[r2SCAN+rVV10 with HSE06 band edges] HfO₂(111) (Fm3̄m)/MoTe₂(0001) (P6₃/mmc) interface: hole barrier from the film into the substrate = -2.27 eV, electron barrier from the substrate into the film = 1.96 eV
[r2SCAN+rVV10 with HSE06 band edges] Ge(111) (Fd3̄m)/CaCrO₄(100) (I4₁/amd) interface: hole barrier from the film into the substrate = 3.23 eV, electron barrier from the substrate into the film = 0.340 eV
[r2SCAN+rVV10 with HSE06 band edges] BeS(110) (F4̄3m)/CuInSe₂(110) (I4̄2d) interface: hole barrier from the film into the substrate = -1.51 eV, electron barrier from the substrate into the film = 1.82 eV
[r2SCAN+rVV10 with HSE06 band edges] TiO₂(112) (I4₁/amd)/ScF₃(110) (Pm3̄m) interface: hole barrier from the film into the substrate = 2.40 eV, electron barrier from the substrate into the film = -2.80 eV
[r2SCAN+rVV10 with HSE06 band edges] Rb₂O(100) (Fm3̄m)/Si(100) (Fd3̄m) interface, coincidence cell 4: hole barrier from the film into the substrate = -0.197 eV, electron barrier from the substrate into the film = 1.43 eV
[r2SCAN+rVV10 with HSE06 band edges] MoO₃(100) (Pnma)/MoS₂(0001) (P6₃/mmc) interface: hole barrier from the film into the substrate = -2.30 eV, electron barrier from the substrate into the film = -0.544 eV
[r2SCAN+rVV10 with HSE06 band edges] MgNb₂O₆(100) (Pbcn)/Ta₃N₅(110) (Cmcm) interface: hole barrier from the film into the substrate = -1.91 eV, electron barrier from the substrate into the film = 1.04 eV
[r2SCAN+rVV10 with HSE06 band edges] SmSI(0001) (R3̄m)/SnSe₂(0001) (P3̄m1) interface (remark: 4f levels left out): hole barrier from the film into the substrate = -0.0761 eV, electron barrier from the substrate into the film = 1.83 eV